Computed values

Q: What does PBE+U give for Sr4Mn2V2O9 (Fmmm)?
A: The max. atomic spin moment ms is 4.300 Bohr magnetons.

Task: estimate the r²SCAN result for CaMnS3 (P6_3mc).
Answer: max. atomic spin moment ms 3.071 Bohr magnetons

Q: What does rVV10 give for GeCr2SiTe6 (R3) (+2.25% shear deformation between [1-100] and [11-20])?
A: The max. atomic spin moment ms is 2.993 Bohr magnetons, the ΔE vs. the undeformed cell is 1.529 meV per atom and the τ is 0.759 GPa.

Task: estimate the rev-vdW-DF2 result for monoclinic MnSb2S4 (C2/m) (biaxially strained by -1.5% in the (001) plane).
Answer: max. atomic spin moment ms 4.175 Bohr magnetons, ΔE vs. the undeformed cell 2.876 meV per atom and mean in-plane stress σ∥ (positive = tensile) -1.305 GPa

Q: What does mBJ give for CdMnSe2 (Pm) (under biaxial strain of +3% in the (100) plane, other dimensions fixed)?
A: The max. atomic spin moment ms is 4.294 Bohr magnetons.

Task: estimate the MS2 result for GdZnPO (R-3m).
Answer: max. atomic spin moment ms 6.819 Bohr magnetons

Q: What does LDA give for V2TaNbO8 (C2/m) (remark: doubtful)?
A: The max. atomic spin moment ms is 1.438 Bohr magnetons.

Task: estimate the r²SCAN+rVV10 result for Cr2OSCl2 (Pmm2) (on the lattice of Cr2OSBr2).
Answer: max. atomic spin moment ms 3.092 Bohr magnetons